{"compound": "β-Si3N4(0001) with NH2 and NH coverages of 6.0 and 6.0 nm⁻²", "system": "band of the N-H stretch of weakly hydrogen-bonded NH bonded to Hf and Si (one mode per cell) at the reacting site before the step N-Hf(NH2)(NEtMe)2* + NH3 → N-Hf(NH2)2(NEtMe)* + HNEtMe (earlier: Hf(NEtMe)4 binds at N-H and loses NEtMe as HNEtMe, then NH3 replaces the grafted group's NEtMe with NH2, releasing HNEtMe), supercell cross-section 1.5 nm²", "method": "r2SCAN+rVV10", "remark": "such values missed their lab check in r2SCAN+rVV10", "harmonic wavenumber [cm-1]": 3521, "harmonic wavenumber with D in place of H [cm-1]": 2573}
{"compound": "aminated monoclinic HfO2(001) with 3.8 bridging NH2 and 3.8 bridging OH per nm²", "system": "band of the antisymmetric Hf-O stretch of OH bonded to two Hf (mixed with the antisymmetric Hf-N stretch of NH bonded to three Hf; one mode per cell) at the reacting site after the step N-H* + HfCl4 → N-HfCl3* + HCl, supercell cross-section 1.1 nm²", "method": "GGA-PBEsol", "remark": "such values missed their lab check in r2SCAN+rVV10; the product may have lower forms; less sure, as it couples to atoms that were held", "harmonic wavenumber [cm-1]": 589}
{"compound": "dimerized Ge(100)-(2×1) slab with one Ge–SH and one Ge–H bond per dimer (all Ge–SH on the same side of the row)", "system": "band of the S-H stretch of weakly hydrogen-bonded SH bonded to Ge (2 modes per cell) at the reacting site before the step S-H* + MoO2Cl2 → S-MoO2Cl* + HCl, supercell cross-section 1.3 nm²", "method": "GGA-PBEsol", "harmonic wavenumber (intensity-weighted mean) [cm-1]": 2480}
{"compound": "otherwise H-covered Si(110)", "system": "band of the twist of BH2 bonded to two Ge (mixed with the wag of H bonded to B and Ge; one mode per cell) at the reacting site after the step B2H6(g) → BH3* + BH3(g) (at two bonded surface atoms (bare Ge and bare Ge)), 1.3 nm² cell", "method": "rev-vdW-DF2", "remark": "the product may have lower forms", "harmonic wavenumber [cm-1]": 945}
{"compound": "Q³ α-cristobalite SiO2(101) surface (4.9 SiOH nm⁻²)", "system": "band of the O-H stretch of OH bonded to Hf and Si (one mode per cell) at the reacting site after the step O-Hf(OMe)3* → O-HfH(OMe)2* + H2C=O (earlier: Hf(OMe)4 monomer binds at O-H and loses OMe as MeOH), supercell cross-section 1.6 nm²", "method": "GGA-PBEsol", "remark": "such values missed their lab check in r2SCAN+rVV10; another conformer than in r2SCAN+rVV10; the product may have lower forms", "harmonic wavenumber [cm-1]": 3560}
{"compound": "alpha-Al2O3", "space_group": "R-3c, no. 167", "system": "C–Y defect pair (C_Al–Y_Al), charge -1, C1 symmetry, local vibrational mode: the 2nd highest of 2 found about its light atoms", "method": "PBEsol at r2SCAN's lattice", "remark": "its lab check passed, but had no case like this; the structure may be metastable in r2SCAN; may lie within the host's longitudinal optical band", "harmonic wavenumber [cm-1]": 895}
{"compound": "cubic Sc2O3", "space_group": "Ia-3, no. 206", "system": "vacancy–H defect pair (Va_O–H_i), charge -1, C1 symmetry, local vibrational mode: the highest of 3", "method": "HSE06 at r2SCAN's lattice", "harmonic wavenumber (80-site cell, one k-point) [cm-1]": 1544}
{"compound": "bixbyite In2O3", "space_group": "Ia-3, no. 206", "system": "Al–N defect pair (Al_In–N_O), charge 0, C1 symmetry, local vibrational mode: the 2nd highest of 3, in a phonon gap", "method": "PBEsol at r2SCAN's lattice", "remark": "its lab check passed, but had no case like this", "harmonic wavenumber [cm-1]": 269}
{"compound": "zinc-blende ZnS(110), with one H2S for each top Zn, a third of them split into SH and H", "system": "band of the S-H stretch of hydrogen-bonded SH2 bonded to Zn (the lower in wavenumber of 2 such; one mode per cell) at the reacting site after the step S-H* + MoO2Cl2 → S-MoO2Cl* + HCl, 1.2 nm² cell", "method": "rev-vdW-DF2", "remark": "the product may have lower forms", "harmonic wavenumber [cm-1]": 2182}
{"compound": "cubic Y2O3", "system": "Hf–H defect pair (Hf_Y–H_i), charge -1, C1 symmetry, local vibrational mode: the 3rd highest of 3", "method": "r²SCAN", "harmonic wavenumber [cm-1]": 939, "harmonic wavenumber (D in place of the defect's H) [cm-1]": 694}
{"compound": "Ir(111) with no preadsorbed species", "system": "band of the C-H stretch of CH bonded to two C and Ir (the higher in wavenumber of 2 such; 4 modes per cell) at the reacting site before the step C5H5* + H* → CpH (earlier: CpH dissociates at a bond to H), supercell cross-section 1.0 nm²", "method": "r2SCAN+rVV10", "remark": "such values missed their lab check in r2SCAN+rVV10", "harmonic wavenumber (intensity-weighted mean) [cm-1]": 3185, "anharmonic wavenumber (Morse estimate) [cm-1]": 3055, "harmonic wavenumber with D in place of H [cm-1]": 2356}
{"compound": "2H-WSe2", "space_group": "P63/mmc, no. 194", "system": "Mo–H defect pair (Mo_W–H_i), 2H polytype, at the measured lattice, charge 0, C2v symmetry, local vibrational mode: the 3rd highest of 3", "method": "HSE06", "harmonic wavenumber (72-site cell, one k-point) [cm-1]": 852}
{"compound": "4H-SiC", "space_group": "P63mc", "system": "Sc on Si's site next to interstitial F, 4H polytype, charge 0, C1 symmetry, local vibrational mode: the only one, mainly a stretch of C-F", "method": "RPBE at r2SCAN's lattice", "harmonic wavenumber [cm-1]": 987}
{"compound": "2H-MoS2", "system": "Cl–H defect pair (Cl_S–H_i), 2H polytype, at the measured lattice, charge -1, Cs symmetry, local vibrational mode: the 4th highest of 4, mostly of atoms other than the defect's H, in a phonon gap", "method": "r²SCAN", "remark": "its lab check passed, but had no case like this", "harmonic wavenumber [cm-1]": 263, "harmonic wavenumber (³⁷Cl in place of ³⁵Cl at a Cl 2.08 Å from the defect's H) [cm-1]": 259}
{"compound": "alpha-GaN", "system": "B–Be defect pair (B_Ga–Be_Ga), charge 0, Cs symmetry, local vibrational mode: the highest of 11, shared by the defect's Be and B", "method": "HSE06 at r2SCAN's lattice", "harmonic wavenumber [cm-1]": 821}
{"compound": "2H-WS2", "system": "C–vacancy defect pair (C_S–Va_S), 2H polytype, at the measured lattice, charge -1, Cs but nearly C3v symmetry, local vibrational mode: the 2nd highest of 3, mainly a stretch of W-C", "method": "RPBE", "harmonic wavenumber [cm-1]": 747}
{"compound": "hydroxylated hexagonal La2O3(0001) with 10.0 × 10¹⁴ OH per cm²", "system": "band of the bend of OH bonded to three La (the lower in wavenumber of 2 such; one mode per cell) at the reacting site before the step O-H* + SiMe3(NMe2) → O-SiMe3* + HNMe2, supercell cross-section 1.2 nm²", "method": "GGA-PBEsol", "remark": "such values missed their lab check in r2SCAN+rVV10; one of several forms of this termination", "harmonic wavenumber [cm-1]": 391}
{"compound": "cubic BAs", "system": "C–H defect pair (C_As–H_i), charge 0, C3v symmetry, local vibrational mode: the 2nd highest of 9, shared by the defect's H and C, 2-fold degenerate", "method": "PBEsol at r2SCAN's lattice", "harmonic wavenumber (64-site cell, one k-point) [cm-1]": 765}
{"compound": "hydroxylated (-111) surface of monoclinic ZrO2 with 4.5 bridging OH groups per nm²", "system": "band of the Hf-Cl stretch of Cl bonded to Hf (mixed with the antisymmetric Zr-O stretch of O bonded to Hf and two Zr; one mode per cell) at the reacting site after the step O-H* + HfCl4 → O-HfCl3* + HCl, supercell cross-section 1.3 nm²", "method": "GGA-PBEsol", "remark": "such values missed their lab check in r2SCAN+rVV10; the product may have lower forms; less sure, as it couples to atoms that were held", "harmonic wavenumber [cm-1]": 339}
{"compound": "Rh(111) with no preadsorbed species", "system": "band of the antisymmetric Rh-O stretch of O bonded to C and three Rh (mixed with the skeletal bend at Rh bonded to O and 9 Rh; the higher in wavenumber of 2 such; one mode per cell) at the reacting site before the step OMe* + H* → MeOH (earlier: MeOH dissociates at a bond to H), supercell cross-section 1.0 nm²", "method": "GGA-PBEsol", "remark": "such values missed their lab check in r2SCAN+rVV10", "harmonic wavenumber [cm-1]": 350}
{"compound": "(10-10) surface of AlN with one OH group bonded to each outermost aluminum and one hydrogen atom to each outermost nitrogen", "system": "band of the antisymmetric Al-N stretch of NH bonded to three Al (2 modes per cell) at the reacting site before the step O-H* + MoO2Cl2 → O-MoO2Cl* + HCl, supercell cross-section 0.9 nm²", "method": "rev-vdW-DF2", "remark": "less sure, as it couples to atoms that were held", "harmonic wavenumber (intensity-weighted mean) [cm-1]": 651}
{"compound": "bare MgO(100)", "system": "band of the symmetric C-H stretch of CH3 bonded to Si (2 modes per cell) at the reacting site after the step SiMe3(NMe2) → SiMe3* + NMe2*, 1.4 nm² cell", "method": "r2SCAN+rVV10", "remark": "such values missed their lab check in r2SCAN+rVV10; the product may have lower forms", "harmonic wavenumber (intensity-weighted mean) [cm-1]": 3003, "anharmonic wavenumber (Morse estimate) [cm-1]": 2874, "harmonic wavenumber with D in place of H [cm-1]": 2159}
{"compound": "zinc-blende GaSb", "space_group": "F-43m, no. 216", "system": "Be–vacancy defect pair (Be_Ga–Va_Sb), charge 0, Cs symmetry, local vibrational mode: the 2nd highest of 3, mainly a stretch of Sb-Be", "method": "PBEsol at r2SCAN's lattice", "harmonic wavenumber (64-site cell, one k-point) [cm-1]": 512}
{"compound": "Si0.5Ge0.5(100) bearing OH at the Si end and H at the Ge end of each dimer, zigzagging along the dimer row", "system": "band of the Ge-H stretch of GeH bonded to Ge and two Si (one mode per cell) at the reacting site after the step O-H* + Hf(NMe2)4 → O-Hf(NMe2)3* + HNMe2, supercell cross-section 1.2 nm²", "method": "r2SCAN+rVV10", "remark": "one random arrangement of the alloy; the product may have lower forms", "harmonic wavenumber [cm-1]": 2016, "anharmonic wavenumber (Morse estimate) [cm-1]": 1933, "harmonic wavenumber with D in place of H [cm-1]": 1435}